We ran detailed balance with unit sticking on rev-vdW-DF2 on AlH2(CH3) adsorbed on Al-terminated Al3Ta(110) (remark: this method missed its lab check on binding energies) and found that its log10 of the desorption rate constant in s⁻¹ (200 °C) is -4.7, its log10 of the desorption rate constant in s⁻¹ (300 °C) is -0.8 and its log10 of the desorption rate constant in s⁻¹ (400 °C) is 1.9.
We ran transition-state theory on r2SCAN+rVV10 on the etch step (*O)3SiCl + HF(g) + HF(g) → (*O)3SiF + HCl(g) + HF(g) (HF replacing Cl, with a second HF as the proton's relay) on Cl-terminated α-cristobalite SiO$_2$(101) (4.9 Cl nm⁻²) (simulation cell of 1.63 nm²) (remark: this method missed its lab check on barriers) and found that its log10 of the rate constant of crossing the barrier in s⁻¹ (from the adsorbed state, 25 °C) is -6.2, its log10 of the rate constant of crossing the barrier in s⁻¹ (from the adsorbed state, 250 °C) is 1.1 and its log10 of the rate constant of crossing the barrier in s⁻¹ (from the adsorbed state, 600 °C) is 4.9.
When the Mg interstitial in Y$_3$Al$_5$O$_{12}$ garnet is calculated with DFT (r2SCAN), the Bader charge of the Mg atom (defect charge +2) is 1.73 e.
When [Fe(C$_7$H$_6$N$_2$)(OH)(H$_2$O)$_4$]²⁺ in aqueous solution (octahedral, sextet, ligand bound by 1 ring N, protonated at ring N; ligand, in any protonation state: benzimidazole) is calculated with B3LYP-D4/C-PCM with no outer waters, the highest harmonic wavenumber is 3816 cm-1.
We ran DFT (r2SCAN) on Y on Ge's site in rutile GeO2 (P42/mnm) (remark: this charge state isn't settled) and found that its distance from the Y atom to its nearest neighbour, O (charge 0) is 2.03 Å, its displacement of the Y atom from the lattice site (charge 0) is 0.34 Å, its distance from the Y atom to its nearest neighbour, O (charge -1) is 2.09 Å and its displacement of the Y atom from the lattice site (charge -1) is 0.22 Å.
When B on C's site at the 90° Shockley partial in C (Fd-3m) (Burgers vector 1/6⟨112⟩, line along ⟨110⟩, glide plane (111), core structure: glide set, with the double-period reconstruction, one defect per 10.1 Å of line) is calculated with DFT (r2SCAN) (remark: this method missed its lab check in Si), the binding energy to the dislocation (positive if they attract, Fermi level 0.01 eV above the valence band) is 0.97 eV and the binding energy to the dislocation (positive if they attract, Fermi level 3.88 eV above the valence band) is 0.89 eV.
We ran DFT (r2SCAN) on Au2Bi (Fd-3m) (r2SCAN structure) and found that its ballistic conductance per area (across the (001) plane) is 0.319 ×10¹⁵ S/m², its ballistic conductance per area (across the (110) plane) is 0.334 ×10¹⁵ S/m² and its ballistic conductance per area (across the (111) plane) is 0.331 ×10¹⁵ S/m².
We ran RPBE//rev-vdW-DF2 on the reaction Pt(CH3)3Cp(g) + 5/2 SiH2Cl2(g) → PtSi(s) + CpH(g) + 3/2 SiCl2(g) + 3/2 C2H4(g) + 5/2 H2(g) + 2 HCl(g) (remark: this method missed its lab check, putting depositions too far uphill) and found that its electronic reaction energy is 2.20 eV, its reaction free energy with each gas at 1 bar (200 °C) is -1.30 eV, its reaction free energy with each gas at 1 bar (300 °C) is -1.93 eV and its reaction free energy with each gas at 1 bar (400 °C) is -2.57 eV.
We ran r2SCAN+rVV10 on SiH$_3$(NiPr$_2$) on unpassivated, bare W(110) (coverage 0.88 × 10¹⁴ cm⁻², molecular state) (remark: partly dissociated, with a bond stretched by over 18%; at best metastable, as a reacted form is lower in r2SCAN+rVV10) and found that its shortest bond from adsorbate Si to surface W is 2.49 Å, its shortest bond from adsorbate H to surface W is 1.79 Å, its largest change in Si-H bond length on adsorption is 0.285 Å and its largest change in Si-N bond length on adsorption is -0.013 Å.
When the reaction Ta(CH3O)* → Ta* + CH3O* on Si-terminated TaSi2(10-12) is calculated with rev-vdW-DF2 (remark: the saddle has no imaginary mode on a rigid slab; the barrier may be too low, as DFT didn't follow the whole path), the Ta-O distance in the transition state (breaking bond) is 3.11 Å, the net Bader charge on the adsorbate in the transition state is -0.35 e and the zero-point correction to the forward barrier is -0.01 eV.
We ran ωB97M-V//ωB97X-D3(BJ) on the protolytic elimination of HF from WF$_6$ + HCl to form WClF$_5$ in the gas phase (remark: this method missed its lab check on activation energies; part of the path wasn't followed, so the barrier may be higher) and found that its activation enthalpy at 298 K (from separated reactants, singlet path) is 106.0 kJ/mol.
We ran r2SCAN on r2SCAN+rVV10 geometries on the reaction Hf-O + NH3 → Hf-NH2 + H-O of one molecule with one Hf-O bond in HfO$_2$ in the amorphous state (for cleavage of one 1.92 Å bond chosen for its low transition- and final-state energies, with attack on Hf bound to 7 O and the leaving O bridging 2 Hf at 113°) (remark: the same calculation in r2SCAN+rVV10 missed its lab check on reaction energies; a learned potential made the glass; other bonds change too; the search is unsure in glasses with a metal; the attacked bond doesn't fully break) and found that its reaction energy (from the free gas and the empty glass, negative if favourable) is -0.10 eV.
When O replacing C neighboring N replacing C in 4H-carborundum (P6$_3$mc) (4H polytype, charge +1, on the C site with 4 Si at 1.89 Å, atom: N with 3 Si at 1.81 to 1.82 Å, part of the defect) is calculated with HSE06 ΔSCF on r2SCAN geometries (remark: such values missed their lab check), the core-level N 1s binding-energy shift (relative to N on C's site at charge +1) is -1.30 eV.
We ran ωB97M-V//r2SCAN+rVV10 on the etch step (*Si)3SiH + Cl2(g) → (*Si)2SiHCl + *SiCl (Cl2 breaking the Si-Si back bond) on H-terminated Si(111) with one H per top-layer Si atom (surface area of 1.15 nm² per cell) (remark: not checked against measurements; a ligand bridges two atoms, which the equation doesn't show; other bonds change too) and found that its reaction energy (from the separated reactants to the product) is -0.71 eV.
We ran optB88-vdW//rev-vdW-DF2 on SiHCl$_2$* ⟶ SiHCl* + Cl* at the Ni-terminated (100) facet of δ-phase Ni$_2$Si (lattice constants b < a < c) (remark: not checked against measurements) and found that its reaction energy (each species adsorbed separately) is -0.06 eV.
We ran DFT (r2SCAN) on a Ga atom (bonded to 4 O; 3.92 Å from the defect) at an O vacancy (charge 0; the missing O was bonded to 3 In and 1 Ga; nearest metals Ga at 1.4 Å, In at 1.9 Å, In at 2.2 Å, In at 2.6 Å and Ga at 3.4 Å) in amorphous InGaZnO4 (remark: not checked against measurements; a learned potential made the glass; with the core hole its sign may differ) and found that its initial-state Ga 1s binding-energy shift (relative to its element's mean in the defect-free film) is -0.07 eV and its initial-state Ga 1s binding-energy shift (relative to the same atom without the defect) is 0.03 eV.
When the reaction Ni(iPr-dad)* → Ni* + iPr-dad* on Si-terminated NiSi2(111) (iPr-dad: 1,4-diisopropyl-1,4-diazabutadiene) is calculated with rev-vdW-DF2 (remark: this method puts whole depositions too far uphill), the reaction energy (each species adsorbed separately) is -0.31 eV.
When Si vacancy (V_Si) in an unsupported WSi$_2$N$_4$ monolayer is calculated with hybrid DFT (HSE06) (remark: a shallow level, mostly set by the cell's size; depends on the cell's size; such values missed their lab check), the transition level above valence band (0/-1) is 0.18 eV, the transition level below conduction band (0/-1) is 2.46 eV and the transition level relative to the vacuum level (0/-1) is -5.30 eV.
When a Cl atom (bonded to Mo; one of 2 alike) of intact adsorbed MoOCl4 on Ru(0001) with a quarter monolayer of atomic oxygen adsorbed at hcp hollows in a (2×2) arrangement (0.99 nm⁻² coverage) is calculated with RPBE ΔSCF on r2SCAN+rVV10 geometries (remark: its lab check passed, but had no case like this; at best metastable, as a reacted form is lower), the core-level Cl 2p3/2 binding energy (from the Fermi level, calibrated to one measured line) is 197.61 eV.
When the N vacancy in gallium mononitride (q = +1, defect density 1×10²⁰ cm⁻³, without phonon-carrier scattering, orientational average) is calculated with r2SCAN + T-matrix and Boltzmann transport (remark: this method missed its lab check on dopants that give free carriers; the defect's scattering is probably a little low; a lower structure may have been missed; this charge state may not be the stable one), the reduction of the lattice thermal conductivity at 300 K is 61 % and the added thermal resistivity at 300 K is 6.5 m K/kW.
When wurtzite GaN with Mg on 8.33% of the cation sites and Ge on 8.33% of the cation sites (stress-free, one quasi-random Ga40Mg4Ge4N48 cell, single domain) is calculated with r2SCAN+rVV10 (remark: this method missed its lab check), the piezoelectric constant d33 is 3.0 pm/V, the piezoelectric constant d31 is -1.5 pm/V, the piezoelectric constant d15 is -3.4 pm/V and the piezoelectric constant d33,f of a clamped film (along c) is 2.19 pm/V.
We ran r2SCAN+rVV10 on the reaction GeH3* → GeH2* + H* (decomposition of an adsorbed fragment; the group's H moves to a surface Ge atom that is bonded to its site, and its Ge atom bonds to a surface Ge atom that is bonded to its site) at neighbouring atoms of two dimers in one row (Ge-GeH3 and Ge-H) on otherwise bare Ge(001)-(2×1) (A = 2.56 nm² per surface cell) and found that its H-Ge distance at the transition state (a bond that the reaction forms) is 1.57 Å, its Ge-Ge distance at the transition state (a bond that the reaction forms) is 2.75 Å, its Ge-H distance at the transition state (a bond that the reaction breaks) is 2.48 Å and its lower bound on the transition state's imaginary frequency is 91 cm-1.
When CH$_2$OH* → CHOH* + H* on the Si-terminated tetragonal WSi$_2$(112) surface is calculated with rev-vdW-DF2, the C-H distance in the transition state (breaking bond) is 1.91 Å, the magnitude of the transition state's imaginary frequency (rigid slab) is 577 cm-1, the net Bader charge on the adsorbate in the transition state is -0.96 e and the zero-point correction to the forward barrier is -0.18 eV.
We ran ωB97M-V//PBE0-D3(BJ) on gaseous MoOF and found that its ground-state spin multiplicity is 4.